Task: estimate the r2SCAN result for an O atom (bonded to 2 Ga and 1 Zn; 3.88 Å from the defect) at interstitial H (charge +1; as a hydroxyl; nearest metals Zn at 2.6 Å, In at 2.6 Å, In at 2.7 Å, Zn at 2.9 Å and Zn at 3.1 Å) in amorphous InGaZnO4 of low density (5.24 g/cm³) (remark: such values missed their lab check; a learned potential made the glass).
Answer: C_Q (e²qQ/h) of ¹⁷O 4.65 MHz and asymmetry parameter η of the electric field gradient tensor 0.56

Q: What does CCSD(T)//ωB97X-D3(BJ) give for the gas-phase ion-pair formation e⁻ + SiMe(OMe)3 → Si(OMe)3⁺ + CH3⁻ + e⁻ (remark: not checked against measurements)?
A: The reaction threshold energy from thermochemistry at 0 K is 10.13 eV.

Task: estimate the rev-vdW-DF2 result for solid Ga2(C7H13N2)2(Me)4 (C7H13N2 has SMILES CC(C)[N-]C1=NCCC1) (molecular crystal, SG P21/c, 2 f.u./primitive cell, hypothetical packing modeled on the Al analog).
Answer: mean Ga-N bond length 2.007 Å, mean Ga-C bond length 1.996 Å, min. intermol. C-H dist. 2.83 Å, smallest intermolecular H–H separation 2.34 Å, smallest intermolecular C–C separation 3.63 Å and min. intermol. Ga-C dist. 4.33 Å

Q: What does transition-state theory with Eckart tunneling on PBE0-D3(BJ)//ωB97X-D3(BJ) give for Ga(CH3)3 + CH3OH → Ga(CH3O)(CH3)2 + CH4 (gas-phase protonolysis) (remark: the same calculation in ωB97M-V missed its lab check on rates)?
A: The log₁₀[k∞(100 °C)/(cm³ molec⁻¹ s⁻¹)] is -17.7, the log₁₀[k∞(200 °C)/(cm³ molec⁻¹ s⁻¹)] is -17.0, the log₁₀[k∞(300 °C)/(cm³ molec⁻¹ s⁻¹)] is -16.4 and the log₁₀[k∞(400 °C)/(cm³ molec⁻¹ s⁻¹)] is -16.0.

Q: What does PBEsol give for Be/Si co-doped rocksalt AlN with 12.5% Be and 12.5% Si on the cation sites (zero external stress, random alloy modelled by one Al36Be6Si6N48 SQS) (remark: the same calculation in r2SCAN+rVV10 missed its lab check)?
A: The total energy relative to the wurtzite structure is 306.6 meV per formula unit.

Task: estimate the RPBE//r2SCAN+rVV10 result for a full inhibitor layer of 1,3-dimethylimidazol-2-ylidene (bound by IMe → C5H7N2* + ½ H2) on bare Ru(0001) surface (1.57 nm² periodic slab, molecular surface concentration 3.8 nm⁻²) (remark: r2SCAN+rVV10 missed its lab check on layers' densities and losses).
Answer: average energy change of the reaction per molecule 0.05 eV and ΔEr of re-attaching the weakest-held molecule 2.12 eV

Task: estimate the HSE06 on r2SCAN geometries result for an O atom (bonded to 3 In and 1 Zn; 2.64 Å from the defect) at interstitial H (charge -1; as a hydroxyl; nearest metals Ga at 2.3 Å, Zn at 2.4 Å, Zn at 2.5 Å, Ga at 2.6 Å and In at 2.8 Å) in amorphous In-Ga-Zn oxide (In:Ga:Zn = 1:1:2) (remark: such values missed their lab check; a learned potential made the glass; metals trap two of the electrons, and in HSE06 such forms are almost never as stable as charge +1; includes a lasting rearrangement of the glass).
Answer: C_Q (e²qQ/h) of ¹⁷O -1.65 MHz

Task: estimate the HSE06 on r2SCAN geometries result for an In atom (bonded to 5 O; 3.89 Å from the defect) at an O vacancy holding two H (charge +2; as one H on metal and a hydroxyl; the missing O was bonded to 1 In, 1 Ga and 2 Zn; nearest metals Ga at 1.8 Å, Zn at 2.1 Å, In at 2.5 Å, Zn at 2.9 Å and Zn at 3.5 Å) in a-InGaZnO (In:Ga:Zn = 4:2:3) (remark: such values missed their lab check, which had only other elements; a learned potential made the glass).
Answer: ¹¹⁵In quadrupolar coupling constant C_Q -227 MHz

Task: estimate the RPBE//rev-vdW-DF2 result for Al(CH3)3F(ads) + TiF3(ads) → Al(CH3)2F(ads) + Ti(CH3)F3(ads) on Al-terminated γ-TiAl(110) (remark: this method puts whole depositions too far uphill; may include the slab's own magnetism).
Answer: reaction energy at infinite separation of the adsorbed species -0.67 eV

Q: What does HSE06 ΔSCF on r2SCAN+rVV10 geometries give for a B atom (in BCl2; bonded to 2 Cl, and to O of the surface) of reacted BCl3 (split into BCl2 (on O) and Cl (on Si)) on dried amorphous SiO2, with strained, exposed Si and 1.4 free OH per nm² (coverage 0.69 per nm²) (remark: not checked against measurements; one small patch, and a learned potential made the glass; the surface is metastable, as it has a lower form; other products may be lower)?
A: The B 1s chemical shift referenced to the boron atom bonded to 3 Cl in the free BCl3 molecule is -0.74 eV.

Q: What does r2SCAN with HSE06 band edges give for the point defect Cl_i in B-Ta2O5 (chemical potentials referenced to the elemental phases) (remark: a lower state may be missing; not checked against measurements)?
A: The defect formation energy at mid-gap is 3.28 eV and the favoured charge state with the Fermi energy at the middle of the band gap is 1 e.

Q: What does LAK on r2SCAN geometries give for an In atom (neighbours O at 2.08, 2.11, 2.11, 2.14, 2.26 and 2.27 Å; nearest metal Ga at 3.08 Å; 5.13 Å from the defect) at an O vacancy holding one H (charge 0; as H on metal; the missing O was bonded to 1 In, 1 Ga and 1 Zn; nearest metals Zn at 1.8 Å, Ga at 1.8 Å, In at 2.5 Å, Ga at 3.1 Å and Zn at 3.2 Å) in a-InGaZnO (In:Ga:Zn = 1:3:2) (remark: not checked against measurements; a learned potential made the glass; the isotropic part lacks core polarization; this form is never the stable one in HSE06)?
A: The ¹¹⁵In Fermi contact hyperfine coupling is 66.6 MHz, the smallest-magnitude principal value of the ¹¹⁵In hyperfine tensor is 63.2 MHz, the A_mid(¹¹⁵In) (hyperfine principal value of intermediate magnitude) is 63.6 MHz and the ¹¹⁵In hyperfine interaction along the principal axis of strongest coupling is 73.1 MHz.

Task: estimate the HSE06 result for the Pd adatom defect in free-standing monolayer InSe.
Answer: preferred charge state when the Fermi level lies at the middle of the band gap 0.00 e and single stable charge state 0.00 e

Q: What does rev-vdW-DF2 give for solid Ga2(C6H14NO)2(Me)4 (C6H14NO has SMILES CNCC(C)(C)C[O-]) (molecular crystal, SG P21/c, 2 f.u./primitive cell, hypothetical packing modeled on the Al analog)?
A: The mean Ga-O bond length is 2.066 Å, the mean Ga-C bond length is 1.989 Å, the mean Ga-N bond length is 2.331 Å, the min. intermol. C-H dist. is 2.50 Å, the smallest intermolecular H–H separation is 2.21 Å and the min. intermol. N-C dist. is 3.41 Å.

Task: estimate the DD-r2SCAN result for Zn substituting for B in c-BN (lowest-energy configuration for each charge state) (remark: not checked against measurements).
Answer: relaxation volume for q = -1, EF at the VBM 9.9 Å³, defect relaxation volume in charge state -1 at EF = E_CBM 9.3 Å³, dE_f/dε_∥ ((001) biaxial strain, tension positive, charge state -1, EF = E_VBM) -398 meV/% and rate of change of formation energy with axial tensile strain, stress applied along [110] only, charge -1, electron chemical potential at the valence band maximum -201 meV/%

Q: What does r2SCAN ΔSCF on HSE06 geometries give for a Si atom (bonded to 4 Si at 2.33 to 2.37 Å; 1.8 Å into the Si from the interface) in a stack of HfO2/Si(001) interface (remark: atoms' shifts narrowly missed their lab check; one small model of the interface; the frozen core made Si's shifts 12% too large in test molecules)?
A: The Si 2p XPS peak shift towards higher binding energy from the average position inside the elemental silicon is -0.24 eV.